DFT results

r²SCAN run on PrNdS₂F₂ [P4mm, tetragonal] finished: effective mass of holes in the a–b plane = 0.47 m0, hole effective mass along c = 5.3 m0